DFT results

At the r2SCAN+rVV10 level, F/W(110) with 3.5 F atoms nm⁻² adsorbed on the originally clean surface (lateral cell area of 0.85 nm²) (remark: from a provisional projection) shows a mean F-W ICOHP for added fluorine bonded to 2 W of -2.94 eV and an ICOBI bond index of the F–W bonds, averaged over added F with W coordination number 2 of 0.31.